Computed values

WC predicts that CaZnAl in F-43m has an enthalpy of formation of -0.10 eV per atom.